DFT results

- (3-1-21)-oriented TlLa₇GaAl₇O₂₄ surface (R3, No. 146): r²SCAN surface energy 1.5 J/m²
- (110)-oriented InBr surface (Cmcm, No. 63): r²SCAN+rVV10 surface energy 0.3 J/m²
- (210)-oriented Ba₂SrUO₆ surface (Fm-3m, No. 225): r²SCAN surface energy 0.8 J/m²
- LaBiGa2O6 (Cmc21), (101) surface: r²SCAN surface energy 1.2 J/m²
- (102)-oriented LiCaYMg₃N₄ surface (Pc, No. 7): r²SCAN+rVV10 surface energy 1.2 J/m²
- (10-1)-oriented GaAlO₃ surface (P2₁/c, No. 14): r²SCAN surface energy 1.5 J/m²
- (100)-oriented Mg₁₅BeO₁₆ surface (P4₂/nmc, No. 137): r²SCAN (remark: perhaps lowered by a distortion) surface energy 0.4 J/m²
- NaTi2TaN4 (R3m), (01-18) surface: r²SCAN surface energy 1.1 J/m²
- MgCd3Te4 (I-42m), (001) surface: r²SCAN+rVV10 surface energy 0.5 J/m²
- (110)-oriented ScNi₄Si surface (Cccm, No. 66), spin-restricted: r²SCAN surface energy 2.0 J/m²
- (100)-oriented ScNi₃Cu₂ surface (P2₁3, No. 198): r²SCAN surface energy 2.1 J/m²
- (221)-oriented LaNi₄Ru surface (Cmmm, No. 65): r²SCAN surface energy 1.9 J/m²